{"compound": "trigonal Zr3I2Br4", "space_group": "No. 156", "method": "r²SCAN+rVV10", "electron mass (in the ab plane) [m_e]": 0.65, "electron mass (along c) [m_e]": 0.82}
{"compound": "monoclinic BiNdRb2S4", "space_group": "No. 10", "method": "r²SCAN+rVV10", "electron mass (along b) [m_e]": 0.21, "electron mass (at 8° from the normal to the bc plane) [m_e]": 0.76, "electron mass (at 8° from c) [m_e]": 2.0}
{"compound": "tetragonal TlRb4Cl5", "space_group": "No. 87", "method": "r²SCAN+rVV10", "electron mass (along c) [m_e]": 0.25}
{"compound": "GdNbO4", "space_group": "C2/c", "method": "DFT-r2SCAN", "electron mass (at 12° from c) [m_e]": 1.4, "electron mass (at 12° from the normal to the bc plane) [m_e]": 2.2, "electron mass (along b) [m_e]": 3.9}